Ba3 O9 Ta1 Ti2 in #123 by r2SCAN meta-GGA => near-Fermi-level density of states (DOS, window half-width ≈ 0.4 eV) 0.196 states/eV per atom
TiTaNbC3 in P3m1, Zr substituting for Nb, 1 in 4 by DFT (PBE) => lattice parameter a 3.151 angstrom, c 7.700 angstrom, mean distance between the dopant and its 6 nearest neighbours 2.277 angstrom, lattice volume change on a per-atom basis 1.188 %
CuAu-type NaBi (110), 7.2 Å thick by AM05 (remark: doubtful) => near-Fermi-level density of states (DOS, window half-width ≈ 0.2 eV) 0.821 states/eV per atom
N3 Sc2 Y1, film, in (110) orientation,, thickness ≈ 9 Å, indexed as {100} in the underlying cubic cell, Ga substituted for the outermost Y by DFT (PBE) => conduction band minimum below the vacuum level 4.00 eV
Ag1 In1 Sn1 (11-20) in #156, 6.8 Å thick by DFT (PBE) => work function φ 4.12 eV
Ge3 S1 Te2 in #8 by GLLB-SC => directional harmonic mean hole mass ⟨1/mh*⟩⁻¹ 0.075 m_e
Au1 Pt1, film, in (110) orientation,, ~8 Å thick, outermost Au replaced by Al by DFT (PBE) => near-Fermi-level density of states (DOS, window half-width ≈ 0.2 eV) 0.420 states/eV per atom
zirconium disilicide (ZrSi2) in #70, (001) slab, 11.2 Å thick by DFT (PBE) (remark: doubtful: it includes the strain energy of another functional's geometry) => surface formation energy 1.68 J/m²
rock-salt sodium fluoride (001) in #225, 9.0 Å thick by HSE06@PBE => calculated bandgap 7.83 eV [experimental value: bulk NaF (Fm-3m): band gap = 11.5 eV (approximate)]
Lu2 Nb1 O8 Ta1 in #3 by DFT (PBEsol) => calculated maximum gap around the Fermi energy 3.537 eV, calculated HOMO-LUMO gap 3.537 eV
zinc selenide (ZnSe) in #129 by DFT-LDA => bulk modulus 30 GPa [experimental value: ZnSe (zincblende, F-43m): bulk modulus = 64.7 GPa (low-temperature limit)]
B2 Co1 Fe1 in #31, Co_B^{0} defect (site 2 of 2), pure-element reservoirs, 32-atom supercell by DFT (PBE) => E_form 3.25 eV